- gaseous CHBr⁺, doublet, cation of: bromomethylene: ωB97X-D3(BJ) E_ZPE 0.307 eV
- one scandium atom on an unsupported 1H-WSe2 monolayer with a pair of selenium vacancies stacked directly above one another in the two faces: r²SCAN+rVV10 (remark: not checked against measurements) permeation barrier across the sheet, referenced to the landing site 2.70 eV
- zirconium nitride (Fm-3m), vacancy-mediated migration of molybdenum, Zr-site substitutional–vacancy pair, vacancy also on the Zr site: r2SCAN (remark: this method missed its lab check) Q at fixed vacancy concentration 3.78 eV
- gas-phase dissociation InMe2(CH2Ph)⁻ → InMe2⁻ + CH2Ph: ωB97M-V//ωB97X-D3(BJ) (remark: not checked against measurements) dissociation energy at 0 K 1.60 eV
- amorphous mixed oxide of indium, gallium and zinc in the atomic proportions 2:1:2, Ga atom (bonded to 5 O; 3.69 Å from the defect) at interstitial H (charge -1; as H on metal; nearest metals Zn at 1.5 Å, Zn at 1.9 Å, Zn at 2.3 Å, In at 2.7 Å and Zn at 3.3 Å): r2SCAN (remark: such values missed their lab check; a learned potential made the glass; usually not the lowest form at this charge; includes a lasting rearrangement of the glass) ⁷¹Ga quadrupolar coupling constant C_Q -11.6 MHz, asymmetry η_Q of the quadrupole coupling tensor 0.63
- the gas-phase reaction GaMeF2 → GaF2 + Me: a collision-limit estimate on ωB97M-V//PBE0-D3(BJ) (remark: not checked against measurements) common logarithm of an upper bound on the high-pressure-limit rate constant in s⁻¹ at 200 °C -18.2, common logarithm of an upper bound on the high-pressure-limit rate constant in s⁻¹ at 300 °C -11.9, common logarithm of an upper bound on the high-pressure-limit rate constant in s⁻¹ at 400 °C -7.5
- silicon, complex of a sulfur substitutional and a tellurium substitutional, charge 0, atom: Te with 3 Si at 2.57 Å and 1 S at 3.21 Å, part of the defect: PBEsol ΔSCF on r²SCAN geometries (remark: such values missed their lab check, which had only other elements; one k-point can split like atoms by about 0.3 eV; less sure, as charge may have moved towards the hole) ΔE_B(Te 3d) relative to Te_Si (q = +2) -1.51 eV
- ScCu2 (I4/mmm), orientation-averaged, single crystal, diffuse surface scattering (p = 0): RPBE + a Boltzmann size-effect model (remark: not checked against measurements; its bulk resistivity comes from a calculation that missed its lab check) thin-film resistivity at 295 K and 5 nm thickness 26.2 uOhm cm, thin-film resistivity at 295 K and 10 nm thickness 19.4 uOhm cm, thin-film resistivity at 295 K and 20 nm thickness 15.7 uOhm cm, thin-film resistivity at 295 K and 50 nm thickness 13.5 uOhm cm
- Cu(111) (clean surface), reaction [C4H9S]* + Ta(NMe2)5 → NMe2* + [C4H9S]Ta(NMe2)4 (Ta(NMe2)5 = pentakis(dimethylamido)tantalum) at a full inhibitor layer of butanethiol (bound by BuSH → C4H9S* + ½ H2; 6.1 per nm²), less one molecule per cell,, supercell area 1.48 nm², p_gas = 10 Pa: transition-state theory on r²SCAN+rVV10 (remark: not checked against measurements; a surface atom is drawn up, over an unknown barrier; an inhibitor lifts off the surface, over an unknown barrier; from a constrained structure, not a true saddle; includes a rearrangement of the surface; the final products' energy is unknown; the top may be a constrained point on the way into the layer; with estimated vibrations) log10 of the net rate per site in s⁻¹ at 150 °C, ignoring competing reactions -31.7, log10 of the net rate per site in s⁻¹ at 250 °C, ignoring competing reactions -26.0, log10 of the net rate per site in s⁻¹ at 350 °C, ignoring competing reactions -22.0
- interstitial N at the coincidence interface of Si-terminated NiSi2(111) with Si-terminated 3C-SiC(111), one solute atom per 1.13 nm², matched at 9:13 surface cells, rotated by 13.9°, SiC strained by 2.9% and 2.9%: RPBE (remark: the same calculation in r2SCAN missed its lab check; an idealized interface, with no sites tried inside the SiC; the conductor would break within itself first; includes a transfer of charge that parted faces wouldn't have) free-surface minus interface segregation energy per solute atom (Rice-Wang, negative = embrittling), with the solute on the SiC fracture surface -0.76 eV
- N on O's site in amorphous Ga-Zn oxide (Ga:Zn = 2:1), at an O site originally bonded to Ga at 1.85 Å, Ga at 1.90 Å, Ga at 1.90 Å: HISS (remark: a learned potential made the glass; not checked against measurements, and a related check on crystals missed; a single hole may be bound too weakly; one site in one model) effective two-electron correlation energy (U_eff) -0.37 eV
- α-Al2O3 (R-3c), Zn on Al's site, charge -1, no free-carrier scattering, averaged over directions: HSE06 (partly with r²SCAN force constants) + T-matrix and Boltzmann transport (remark: the same calculation in r2SCAN missed its lab check on dopants that give free carriers; the defect's scattering is probably a little low) defect concentration at which κ_latt(300 K) is 10% below its defect-free value 4e+19 per cm³, defect concentration at which κ_latt(300 K) is 50% below its defect-free value 8.2e+20 per cm³